Simulation summary

[r²SCAN+rVV10] individual Sn atom on the (100) surface of Au: shortest adatom–Au bond length at the saddle point of the hop with the lowest activation energy = 2.60 angstrom, elevation above the unadsorbed surface's outermost atom at the activated state of the easiest hop = 2.01 angstrom, Bader charge at the transition state for the most favourable hop = 0.72 e, size of the adatom's Hirshfeld spin moment at the activated state of the easiest hop = 0.00 Bohr magnetons